First-principles data

The reaction HfCl4 → HfCl3* + Cl* at a full inhibitor layer of octylphosphonic acid (bound by OctPO3H2 + OH* → PC8H17O3* + H* + H2O; 5.0 per nm²) on amorphous HfO2 with 6.7 OH per nm² (1.19 nm² cell, gas at 10 Pa) was studied in transition-state theory on HSE06-D3(BJ)//r2SCAN+rVV10 (remark: not checked against measurements; from a constrained structure, not a true saddle; one patch of a glass that a learned potential made; the reference layer relaxed to a lower form; with estimated vibrations), where its log10 of the rate constant from the adsorbed state in s⁻¹ at 250 °C equals -20.5.

H2O adsorbed on a full inhibitor layer of chlorotrimethylsilane (bound by SiMe3Cl → SiC3H8Cl* + ½ H2; 2.5 per nm²) on clean Ru(0001) surface (slab cell with a surface area of 1.57 nm²) was studied in transition-state theory on rev-vdW-DF2//r2SCAN+rVV10 (remark: r2SCAN+rVV10 missed its lab check on layers' densities and losses; includes a rearrangement of the surface; some of the layer's molecules broke further as it was packed), where its Arrhenius activation energy of molecular desorption at 250 °C equals 0.34 eV, its log10 k_des (k_des in s⁻¹) for desorption of the intact molecule at 150 °C equals 12.2 and its log10 k_des (k_des in s⁻¹) for desorption of the intact molecule at 250 °C equals 13.0.

The reaction MoCl5 → MoCl4* + Cl* at a full inhibitor layer of octylphosphonic acid (bound by OctPO3H2 → PC8H18O3* + ½ H2; 5.0 per nm²), less one molecule per cell, on bare TiN(100) (1.78 nm² cell) was studied in optB88-vdW//r2SCAN+rVV10 (remark: not checked against measurements; a product has no bond to the surface, and might desorb), where its ΔE_rxn (separated reactants → adsorbed products) equals -1.87 eV.

Within transition-state theory on ωB97M-V//r2SCAN+rVV10, the reaction [C7H17NO2Si]H* + Ru(EtCp)2 → [C7H17NO2Si]Ru(EtCp)* + EtCpH (Ru(EtCp)2 = bis(ethylcyclopentadienyl)ruthenium) at a full inhibitor layer of (3-aminopropyl)triethoxysilane (bound by APTES + H* → SiC7H18NO2* + C2H6O; 1.4 per nm²) on amorphous SiO2 with 4.1×10¹⁴ OH/cm² (at a gas pressure of 10 Pa, in a 1.45 nm² simulation cell) (remark: not checked against measurements; one patch of a glass that a learned potential made; the separated products may be too high; the slab has a lower form; with estimated vibrations) is found to have a k_B T² d ln k_des/dT for the gaseous product at 250 °C of 0.82 eV and a base-10 logarithm of the product desorption rate constant in s⁻¹ at 250 °C of 12.6.

The reaction Ru(acac)2(CO)2 → RuC12H14O6* (in which the surface's Si-Si bond parts; Ru(acac)2(CO)2 = bis(acetylacetonato)dicarbonylruthenium) on Si(100)-2×1:H, with a single H on every dimer atom (at a gas pressure of 10 Pa, in a 2.36 nm² simulation cell) was studied in transition-state theory on HSE06-D3(BJ)//r2SCAN+rVV10 (remark: r2SCAN+rVV10 missed its lab check on sticking probabilities; with estimated vibrations), where its log10 of the net turnover frequency in s⁻¹ at 150 °C, neglecting competing reactions equals -23.0, its log10 of the net turnover frequency in s⁻¹ at 250 °C, neglecting competing reactions equals -19.0, its log10 of the net turnover frequency in s⁻¹ at 350 °C, neglecting competing reactions equals -16.2 and its log10 of the net turnover frequency in s⁻¹ at 450 °C, neglecting competing reactions equals -14.3.

The reaction Si(NCO)4 → Si(NCO)3* + NCO* at a full inhibitor layer of aniline (bound by aniline → C6H6N* + ½ H2; 5.4 per nm²) on clean Cu(111) surface (slab cell with a surface area of 1.48 nm²) was studied in optB88-vdW//r2SCAN+rVV10 (remark: not checked against measurements; a surface atom is drawn up, over an unknown barrier; from a constrained structure, not a true saddle; its electronic state is in doubt), where its transition-state energy referenced to the reactants at infinite separation equals 2.60 eV, its transition-state energy relative to the adsorbed state equals 3.17 eV and its TS energy on the inhibited surface relative to that on the uninhibited surface, each at its best site equals 2.13 eV.

MoO2Br2 adsorbed on a full inhibitor layer of aniline (bound by aniline → C6H6N* + ½ H2; 2.7 per nm²), less one molecule per cell, on bare W(110) (1.48 nm² cell) was studied in transition-state theory on r2SCAN+rVV10 (remark: not checked against measurements; with estimated vibrations), where its Arrhenius activation energy of molecular desorption at 400 °C equals 5.80 eV, its log10 of the pre-exponential factor for molecular desorption in s⁻¹ at 400 °C equals 19.1, its log10 k_des (k_des in s⁻¹) for desorption of the intact molecule at 250 °C equals -36.8, its log10 k_des (k_des in s⁻¹) for desorption of the intact molecule at 400 °C equals -24.3 and its log10 k_des (k_des in s⁻¹) for desorption of the intact molecule at 550 °C equals -16.4.

Within HSE06-D3(BJ)//r2SCAN+rVV10, the reaction N-H* + Al(iBu)3 → N-Al(iBu)2* + isobutane (Al(iBu)3 = triisobutylaluminium) on amorphous Si3N4, surface groups: 4.3 NH2/nm² + 4.3 NH/nm² (slab cell with a surface area of 2.33 nm²) (remark: r2SCAN+rVV10 missed its lab check on barriers; a lower path may exist; its edge-sharing tetrahedra may be unusually reactive; one patch of a glass that a learned potential made; the slab has a lower form) is found to have a transition-state energy relative to the adsorbed state of 1.18 eV and a transition-state energy referenced to the reactants at infinite separation of -0.97 eV.

The reaction Si(OH)(OtBu)3 → Si(OtBu)3* + OH* (Si(OH)(OtBu)3 = tris(tert-butoxy)(hydroxy)silane) at a full inhibitor layer of (dimethylamino)trimethylsilane (bound by SiMe3(NMe2) → SiC5H14N* + ½ H2; 2.0 per nm²) on clean Mo(110) surface (at a gas pressure of 10 Pa, in a 1.54 nm² simulation cell) was studied in transition-state theory on rev-vdW-DF2//r2SCAN+rVV10 (remark: not checked against measurements; a product has no bond to the surface, and might desorb; from a constrained structure, not a true saddle; other bonds change too; the inhibitors move aside, over an unknown barrier; with estimated vibrations), where its log10 of the rate constant of the reverse reaction in s⁻¹ at 250 °C equals -10.1.

Within transition-state theory on optB88-vdW//r2SCAN+rVV10, the reaction Ru(EtCp)* + H2 → RuH* + EtCpH on amorphous MoO3 with 4.1 OH per nm² (a model of molybdenum's native oxide), carrying the product of O-H* + Ru(EtCp)(NC4H4) → O-Ru(EtCp)* + pyrrole (at a gas pressure of 10 Pa, in a 1.46 nm² simulation cell) (remark: not checked against measurements; from a constrained structure, not a true saddle; one patch of a glass that a learned potential made; the precursor's own reaction is doubtful; with estimated vibrations) is found to have a log10 of the rate constant from the adsorbed state in s⁻¹ at 250 °C of 4.2.